Simulation summary

amorphous SiO<sub>2</sub> presenting 1.4 free OH per nm², ligand transfer O* + SiF4 → O-SiF3* + F*, which hands F to a top Si atom (originally bonded to 4 O), 1.45 nm² surface cell
functional: r2SCAN+rVV10
remark: one patch of a glass that a learned potential made; the site is in a strained three-membered ring; the surface is metastable, as it has a lower form
zero-point correction to the activation barrier (from the adsorbed state): 0.00 eV
zero-point correction to the transition-state energy (relative to the separated reactants): 0.03 eV
zero-point correction to the adsorption energy before reaction: 0.02 eV
zero-point correction to the reaction energy (from the separated reactants to the product): 0.05 eV